- IrRuPt₈Ni₂Si₈ (space group Pm): r2SCAN mean distance from Ru to its 9 nearest neighbours 2.602 Å, mean distance from Ir to its 9 nearest neighbours 2.611 Å